First-principles data

EV93 predicts that Zr2V2S7Se (space group Cm) has an electronic DOS in a window of about ±0.4 eV centered on the Fermi energy of 0.335 states/eV per atom, a spin polarisation near the Fermi level of 83.39 % and a largest atomic spin magnetic moment of 1.167 μB.
DFT-HSE06 predicts that Cu2In2Te3S (space group C2) has a calculated minimum direct band gap of 0.965 eV.
DFT-HSE06 gives LaZnGe (space group #194) a V/N of 23.2 Å^3/atom.
PET-MAD-S 1.6 (machine-learned potential) predicts that Rb2TlAuH6 (space group #225) has a V/N of 15.0 Å^3/atom.
DFT-PBEsol predicts that Ta5CoSi2 (space group #115) has a bulk modulus of 215 GPa.
rev-vdW-DF2 predicts that VZrPt2S8 (space group #156) has an electronic DOS in a window of about ±0.4 eV centered on the Fermi energy of 0.309 states/eV per atom, a spin polarisation near the Fermi level of 59.81 % and a largest atomic spin magnetic moment of 1.204 μB.
DFT-HSE06 predicts that BaHfAs2 (space group #194) (remark: doubtful: it includes the strain energy of another functional's geometry) has a ΔEf of -1.25 eV atom⁻¹.
DFT-r2SCAN gives MgLa2SiO6 (space group #148) (-3.6% biaxial (0001) strain at constant perpendicular cell length) (remark: doubtful) a hole eff. mass (directional harmonic avg.) of 1.420 m₀.
DFT-HSE06 gives BiCrO3 (space group R3c) (remark: not the ground state; doubtful: it includes the strain energy of another functional's geometry) a ΔEf of -1.74 eV atom⁻¹.
DFT-PBEsol gives Mn2Ni3Au3 (space group #47) a net magnetic moment μ of 1.15 Bohr magnetons per atom.
DFT-PBEsol predicts that Sr2P2O5 (space group #71) (at the lattice parameters of Sr2B2O5) has an electronic DOS in a window of about ±0.2 eV centered on the Fermi energy of 0.338 states/eV per atom.
M06 predicts that Ga8As7Sb (space group #121) has a calculated energy gap of 1.38 eV.
PET-OMAD-S (machine-learned potential) gives Ge2SnC2 (space group #12) (remark: doubtful: it relaxed to a cell whose proportions differ from the given one's by over 8%) a lowest optical-branch frequency at the BZ center (negative for an imaginary mode) of 45.81 cm-1.
MACE-MPA-0 (machine-learned potential) predicts that Hf2Zr2RuRh3 (space group #6) (Amm2 ordered phase, 40% dissimilar pairs) has a V/N of 18.0 Å^3/atom.
mTASK predicts that Li2MgBeN2 (space group #160) has an electron band mass of 0.36 m₀.
SCAN gives Sn2ZrPbO6 (space group #99) (at a pressure of 5 GPa) a V/N of 13.6 Å^3/atom.
DFT-r2SCAN gives MoRu3Ni2 (space group #38) a V/N of 12.9 Å^3/atom.
PET-OMat-S (machine-learned potential) predicts that Ni2CoAuSe8 (space group #12) (remark: without LO-TO splitting) has a top zone-centre optical mode of 258 cm-1.
DFT-PBEsol predicts that LiHTe (space group #26) has a ρ_calc of 3.362 g cm⁻³, an avg. NN distance rNN of 2.054 angstrom, a cell parameter a of 6.772 angstrom, a length of lattice vector b of 4.447 angstrom, a cell parameter along the c axis of 8.892 angstrom and a mean first-shell distance at the Te site of 1.684 angstrom.
DFT-r2SCAN predicts that IrAg2Cu2Al5 (space group #8) has a ρ_calc of 7.185 g cm⁻³, an avg. NN distance rNN of 2.529 angstrom, a cell parameter a of 12.57 angstrom, a length of lattice vector b of 4.169 angstrom, a cell parameter along the c axis of 7.047 angstrom and a cell angle beta (conventional cell) of 123.1 degrees.
QSGW gives chalcopyrite MgSiAs2 (space group I-42d) (+1.5% shear strain between [100] and [001]) a strong optical absorption onset E_onset at 10 μm⁻¹ of 3.042 eV, a reflectivity R(λ = 589 nm) of 27.59 %, a refractive index n (λ = 589 nm) of 3.213, a k (589 nm) of 0.000, a refractive index n (λ = 193 nm) of 1.781 and a k (193 nm) of 2.485.
r²SCAN+D3(BJ) gives C16H11IO (space group #1) a ρ_calc of 1.821 g cm⁻³, an avg. NN distance rNN of 1.181 angstrom, a cell parameter a of 3.999 angstrom, a length of lattice vector b of 6.451 angstrom, a cell parameter along the c axis of 12.69 angstrom and a mean first-shell distance at the I site of 2.094 angstrom.
HISS predicts that Ni2AuZn (space group #123) (remark: doubtful: the cell isn't fully relaxed) has a lowest optical-branch frequency at the BZ center (negative for an imaginary mode) of 108.2 cm-1.
PET-OMAD-S (machine-learned potential) gives NaLuTe2 (space group #156) (P3m1 ordered phase, 38% dissimilar pairs) a bulk modulus of 29 GPa.